DFT results

monoclinic K$_{4}$Pt$_{2}$Te$_{3}$Se in No. 8, biaxial ε$_{∥}$ = -0.8%, (100) plane by GGA-PBEsol => hole mass (harmonic mean over directions) 1.421 m_e, energy relative to the unstrained cell 0.796 meV/atom, mean in-plane stress, positive in tension -0.507 GPa
cubic La$_{2}$Zr$_{2}$O$_{7}$ in No. 227, biaxial ε$_{∥}$ = +1%, (001) plane by HLE16 (remark: doubtful) => hole mass (harmonic mean over directions) 0.971 m_e
triclinic C$_{2}$H$_{6}$N$_{10}$O$_{2}$ in No. 2, biaxial ε$_{∥}$ = -2%, (001) plane by optB86b-vdW (remark: doubtful) => hole mass (harmonic mean over directions) 4.817 m_e
cubic Hf$_{4}$Rh$_{4}$Sb$_{3}$As in No. 215 by GGA-PBEsol => hole mass (harmonic mean over directions) 0.355 m_e, shear modulus (Hill average) 68.27 GPa, Young's modulus (Hill average) 179.3 GPa, elastic constant C11 241.4 GPa, elastic constant C12 119.4 GPa
orthorhombic ZrTiO$_{4}$ in No. 47, uniaxially strained by +2.4% along [010], zero transverse strain by LDA => hole mass (harmonic mean over directions) 2.429 m_e
Ge2SeTe, sheet, -1.5% uniaxial strain along a shortest lattice vector by GLLB-SC => hole mass (harmonic mean over directions) 0.122 m_e
monoclinic Cs$_{2}$KInH$_{4}$ in No. 8 by EV93 => hole mass (harmonic mean over directions) 0.566 m_e
rhombohedral LaH$_{2}$Br in No. 166, shear strain of +1.5% between the [11$\bar{2}$0] and [0001] directions by vdW-DF => hole mass (harmonic mean over directions) 0.626 m_e
monoclinic KNiSbBr$_{2}$Cl$_{4}$ in No. 5 by r²SCAN => hole mass (harmonic mean over directions) 3.042 m_e, largest spin moment on one atom 1.610 μB
cubic LiLuNiSi in No. 216 by EV93 => hole mass (harmonic mean over directions) 0.317 m_e
monoclinic C$_{2}$H$_{5}$O$_{3}$Re in No. 14, under 6 GPa pressure by SCAN (remark: doubtful) => hole mass (harmonic mean over directions) 3.236 m_e
rhombohedral In$_{6}$Al$_{2}$P$_{3}$As$_{5}$ in No. 160 by r²SCAN => hole mass (harmonic mean over directions) 0.173 m_e
monoclinic TlInCl$_{6}$ in No. 5, (001) biaxial strain, ε$_{∥}$ = -3.6%, ε$_{⊥}$ = 0 by rev-vdW-DF2 (remark: doubtful) => hole mass (harmonic mean over directions) 2.151 m_e
orthorhombic Cu$_{2}$CdSiS$_{2}$Se$_{2}$ in No. 42 by BLYP+D3 => hole mass (harmonic mean over directions) 0.440 m_e
orthorhombic Rb$_{3}$SbO$_{4}$ in No. 44 by PBEsol+D3 => hole mass (harmonic mean over directions) 3.479 m_e
orthorhombic MgBeSnPbP$_{4}$ in No. 39 by SG4 (remark: doubtful: the gap is so narrow that the bands may be inverted) => hole mass (harmonic mean over directions) 0.216 m_e
hexagonal BaAlBO$_{3}$F$_{2}$ in No. 176 by HSE06 (remark: doubtful) => hole mass (harmonic mean over directions) 4.621 m_e
orthorhombic Cu$_{2}$ZnSiS$_{2}$Se$_{2}$ in No. 42 by GGA-PBEsol => hole mass (harmonic mean over directions) 0.336 m_e
monoclinic C$_{8}$H$_{8}$BrNO$_{2}$ in No. 4, shear strain of +4.5% between the [100] and [010] directions by rVV10 (remark: doubtful: the cell isn't fully relaxed) => hole mass (harmonic mean over directions) 8.413 m_e, energy relative to the unstrained cell 0.422 meV/atom, shear stress 0.288 GPa
tetragonal BaMgBiF in No. 129 by GGA-PBEsol (remark: doubtful) => hole mass (harmonic mean over directions) 0.330 m_e
MgAlGaHfO6 in R3 by HSE06 (remark: doubtful) => hole mass (harmonic mean over directions) 2.279 m_e
tetragonal CSe$_{2}$ in No. 136, under 3 GPa pressure by SOGGA (remark: doubtful) => hole mass (harmonic mean over directions) 0.553 m_e
orthorhombic Al$_{5}$PAs$_{3}$Sb in No. 44 by optB86b-vdW (remark: doubtful) => hole mass (harmonic mean over directions) 0.268 m_e
cubic Cs$_{3}$RbI$_{4}$ in No. 229 by LDA => hole mass (harmonic mean over directions) 0.875 m_e